the reaction Mo(CH2CHCH2)Cp(CO)2* → Mo(cyclo[CCHCHCHCH])(CH2CHCH2)(CO)2* + H* on Mo(110) precovered with 9.1 NH per nm², 1.75 nm² cell | harmonic transition-state theory on r²SCAN+rVV10//rev-vdW-DF2 (remark: the same calculation in rev-vdW-DF2 missed its lab check on clean surfaces' barriers; the layer has a lower arrangement that the search missed; the barrier may be too high, as the path starts above the reactants' lowest state; the layer rearranges into a higher form than its reference, and a lower one may exist; may be too fast, as any rise to the separated fragments isn't counted) | log10 of the forward rate coefficient in s⁻¹ at 200 °C: -12.9 | log10 of the forward rate coefficient in s⁻¹ at 300 °C: -8.3 | log10 of the forward rate coefficient in s⁻¹ at 400 °C: -5.1 | log10 of the unblocked reaction probability per gas-surface encounter at 300 °C (no blocking by the layer): 0.0
bond cleavage in H2O2* to yield OOH* and H* on Rh(111) with an acetylacetonate adlayer of 1.9 ligands nm⁻², 1.57 nm² cell, acac: acetylacetonate | harmonic transition-state theory on r²SCAN+rVV10//rev-vdW-DF2 (remark: the same calculation in rev-vdW-DF2 missed its lab check on clean surfaces' barriers; an adsorbed state may be short-lived; only an estimate, as no saddle converged; the slab's lower magnetic state isn't used; may be too fast, as any rise to the separated fragments isn't counted; a reactant or product has no intact minimum; further bonds break past the saddle) | log10 of the forward rate coefficient in s⁻¹ at 200 °C: 8.6 | log10 of the forward rate coefficient in s⁻¹ at 300 °C: 9.4 | log10 of the forward rate coefficient in s⁻¹ at 400 °C: 10.0